{"formula": "Al1 Bi1 Ca2 O6", "sg": "I4/m", "xc": "DFT-r2SCAN", "volume [Å^3/atom]": 11.8}